First-principles data

According to PBE, Cr2O(PO4) (space group I41/amd) has a ΔE_f of -1.92 eV per atom.
At the r2SCAN+U level, NiCrF6 (space group I4/m) shows a computed E_g (direct) of 1.04 eV.
At the HSE06 level, LaMg3As3 (space group R-3) shows a computed E_g (direct) of 2.13 eV.
At the PBE level, CeIr2AlSi (space group P4/nmm) shows a crystallographic density D_x of 10.85 g/cm³, a decomposition energy (negative if stable) of -25 meV per atom, an atomization energy per atom of 6.40 eV per atom and a density of states at the Fermi level of 1.20 per eV per atom.
According to r2SCANh, Ba2InSbO6 (space group Fm-3m) has a mean atomic volume of 14.1 Å^3/atom.
According to r2SCAN, UNi2Sn (space group Fm-3m) has a total magnetic moment per atom of 0.00 μ_B/atom.
According to PBE, Tm2NiGe6 (space group Amm2) (remark: 4f moments left out) has a total magnetic moment per atom of 0.00 μ_B/atom.
According to r2SCAN+rVV10, LaRhTe (space group F-43m) has a mean atomic volume of 25.2 Å^3/atom.
In the lab, VF2 (tetragonal, P42/mnm) shows a density of 3960 kg/m³. According to r2SCAN+U+rVV10, VF2 (space group P21212) has a crystallographic density D_x of 4.08 g/cm³ and a decomposition energy (negative if stable) of 13 meV per atom.
At the r2SCAN level, Zr4Bi3 (space group I-43d) shows a crystallographic density D_x of 9.58 g/cm³, a decomposition energy (negative if stable) of 46 meV per atom, an atomization energy per atom of 4.65 eV per atom and a density of states at the Fermi level of 0.75 per eV per atom.
At the r2SCAN+rVV10 level, FeCl3 (space group Cm) (species: Li) shows an energy released on reaction with solid lithium of 3.09 eV per Li atom and a relative mass increase Δm/m_0 for the first Li uptake step of 4.3 %.
According to HSE06, Ba2HgAs2 (space group Cmce) has a computed E_g (direct) of 1.12 eV.
According to a learned potential, on a structure that the potential relaxed and DFT didn't, BaFeBO4 (space group Pnma) has a volume after relaxation with a machine-learning interatomic potential instead of DFT of 11.88 Å^3/atom, a MLIP formation energy (MLIP-relaxed structure, no DFT relaxation) of -2.488 eV per atom and a ΔE_MLIP vs. competing phases (MLIP-relaxed, not DFT-relaxed) of 146 meV per atom.
At the r2SCAN level, SrMgTiO4 (space group P4/nbm) shows a ΔE_f of -3.00 eV per atom.
According to r2SCAN, ThPt2Sn2 (space group P21/m) has a total magnetic moment per atom of 0.00 μ_B/atom.
According to r2SCAN, RhSi (space group P21/c) has a total magnetic moment per atom of 0.00 μ_B/atom.